DFT results

An O atom (neighbours Ga at 1.90 Å (which has 3 O), Zn at 1.95 Å (4 O), Zn at 2.00 Å (4 O), Zn at 2.05 Å (4 O); 2.84 Å from the defect) at an O vacancy (charge +1; the missing O was bonded to 1 Ga and 3 Zn; nearest metals Ga at 1.9 Å, Zn at 2.1 Å, Zn at 2.8 Å, Zn at 3.1 Å and Ga at 3.3 Å) in a-InGaZnO4 (cooling rate 3 K/ps) was studied in HSE06 on r²SCAN geometries (remark: a learned potential made the glass; it may ionize in a larger cell; this form is never the stable one in HSE06), where its s-like net spin within the atom's PAW radius equals 0.008 electrons and its atomic p spin population (PAW sphere) equals 0.057 electrons.